Calculated properties

rSCAN run on K2BeGeTe4 (I-4, #82) finished: computed band gap = 1.20 eV
optB88-vdW run on K2PdSe2 (Immm, #71) finished: computed band gap = 0.72 eV
PBEsol run on VTi2W3 (P4/mmm, #123) finished: elastic constant C33 = 289.6 GPa, elastic constant C44 = 47.36 GPa, Poisson's ratio (Hill average) = 0.396, longitudinal speed of sound in a polycrystal = 4.709 km/s, transverse speed of sound in a polycrystal = 1.953 km/s, elastic Debye temperature = 266.4 K
PBEsol run on RuRhNiAl3 (P4mm) finished: volume = 12.7 Å³ per atom
PBEsol run on RhCu (Amm2, #38) finished: energy of formation = 0.11 eV per atom
PBEsol run on Sc2SiTe (R-3m, #166), biaxial ε∥ = +2%, (10-10) plane (remark: without LO-TO splitting) finished: top optical phonon = 320 cm⁻¹
rVV10 run on Au3SF2 (Immm, #71), uniaxial strain ∥ [100]: +2.4% finished: volume = 17.7 Å³ per atom
PBEsol on HSE06 bands with spin–orbit coupling run on KNaBaSn (F-43m, #216) finished: electron mobility at 300 K (mean over directions) = 77.83 cm²/(V s), hole mobility at 300 K (mean over directions) = 24.66 cm²/(V s)
r2SCAN run on Tl3TeBr (C2/m, #12), biaxial ε∥ = +3%, (100) plane finished: energy relative to the unstrained cell = 3.073 meV/atom, mean in-plane stress, positive in tension = 0.359 GPa
r2SCAN run on CdHgIn2F10 (P-1, #2) finished: lowest optical phonon at the zone centre (negative if imaginary) = 30.96 cm⁻¹, mean electronic relative permittivity = 2.433, long-wavelength refractive index (mean over directions) = 1.560
PBEsol run on BaSrAl4O8 (P-31m, #162) finished: bulk modulus = 103 GPa
r2SCAN run on Al4NP2As (Pmm2, #25), uniaxial strain ∥ [001]: -1% finished: longest distance from As to its first shell of neighbours = 2.393 Å